{"formula": "a-SiO2 surface with an areal OH density of 4.1 × 10¹⁴ cm⁻²", "case": "reaction O-SiH2Me* + H2O → O-SiHMe(OH)* + H2 (co-reactant's ligand exchange; following O-H* + SiH3Me → O-SiH2Me* + H2; the grafted Si is bonded to one O of the surface), simulation box cross-sectional area: 1.45 nm2", "xc": "rev-vdW-DF2//r2SCAN+rVV10", "remark": "r2SCAN+rVV10 missed its lab check on barriers; one patch of a glass that a learned potential made", "activation energy from the adsorbed state [eV]": 1.23, "TS energy relative to isolated reactants [eV]": 0.58, "backward activation energy from the adsorbed product complex [eV]": 1.83}